Within HSE06 hybrid DFT, triclinic C28H26N2Te2 (space group P-1) is found to have a computed direct band gap of 1.95 eV, a computed band-gap energy (incl. SOC) of 1.95 eV and a computed lowest direct energy gap with spin–orbit effects of 1.95 eV.
FeMo2Se4 (space group P-1) was studied in r2SCAN+SOC, where its VB spin splitting equals 0.00 meV, its k-linear spin-splitting coefficient of the valence band equals 0.00 eV Å, its spin-splitting energy ΔE (CB) equals 0.00 meV and its spin-splitting parameter α of the conduction band equals 0.00 eV Å.
Within r2SCAN meta-GGA, tetragonal As1 Pt2 Sc5 (space group I4/mcm) is found to have a 3d orbital population per Sc atom (occupied states) of 1.8, a band center ε_3d − EF of occupied Sc states of -2.01 eV, a 5d orbital population per Pt atom (occupied states) of 9.0, a band center ε_5d − EF of occupied Pt states of -4.00 eV, a 4s orbital population per As atom (occupied states) of 1.6 and a band center ε_4s − EF of occupied As states of -11.41 eV.
monoclinic Br6 Sr1 Ti1 Tl1 (space group Cc) was studied in r2SCAN+U+rVV10 shifted to the HSE06 gap, where its computed optical absorption onset relative to Eg equals 0.09 eV, its threshold energy for direct absorption of 10 per micrometer equals 3.81 eV, its 589 nm absorption coefficient due to k-conserving transitions equals 0.00 per μm and its ideal solar cell efficiency for a 0.5 μm thick absorber with direct absorption only equals 5.1 %.